C interstitial (C_i) near the interface, nitrided SiO₂ on 4H-SiC polar faces, 0.6 Å into the amorphous SiO2 from interface 2, the C face, (000-1), of 4H-SiC against nitrided SiO2, bonded to 1 C + 3 Si at charge +2, bonded to 1 C + 2 Si at charge -4, Fermi level at the VBM of 4H-SiC, against graphite by r²SCAN (remark: one site in one model; its depth differs with its charge; not checked against measurements) => formation energy (charge +2) 2.31 eV, formation energy (charge +1) 2.20 eV
oxygen interstitial close to the amorphous Hf₀.₅Zr₀.₅O₂/amorphous SiO₂ interface, 4.0 Å into the amorphous Hf0.5Zr0.5O2 from interface 1, bonded to 3 Hf + 1 O at charge +2, bonded to 1 Hf + 1 Si at charge -2, Fermi level at the VBM of amorphous Hf0.5Zr0.5O2, against O2 molecules by HSE06 (remark: one site in one model; the defect moves or rebonds away from this site; not checked against measurements) => formation energy (charge 0) 1.08 eV
CHCCCHCHO on Rh(100) by rev-vdW-DF2 (remark: this method missed its lab check) => formation energy (against CH4(g), H2O(g) and H2(g)) 5.18 eV
atomic C adsorbed on Ir(111) precovered with 5.8 N per nm², 1.03 nm² cell by r2SCAN+rVV10//rev-vdW-DF2 (remark: the same calculation in rev-vdW-DF2 missed its lab check on clean surfaces) => formation energy (against CH4(g) and H2(g)) 2.54 eV, change in adsorption energy from the clean surface (positive if weaker) 1.14 eV